Computed values

Crystal & Case & Method & Remark & ΔBE (Ta 4f, same atom, with defect minus without) [eV] \\
\hline
amorphous SiO$_2$ layer between (001)-oriented TaN electrodes with an additional 4.0 oxygen atoms per square nanometre & Ta atom (bonded to 6 N at 1.78 to 2.54 Å; bonded to the added N; in the electrode's outer plane) at interstitial N (2.0 Å into the amorphous SiO2 from the electrode's outer plane) in a stack & r2SCAN ΔSCF & atoms' shifts narrowly missed their lab check; one small model of the interface; atoms move off their sites & 0.38 \\